Simulation summary

## AlHfGe (Cmcm, No. 63)
r2SCAN results
ΔE_f: -0.47 eV per atom

## NaGeAs (R3m, No. 160)
r2SCAN+rVV10 results
magnetic moment per atom: 0.00 Bohr magnetons per atom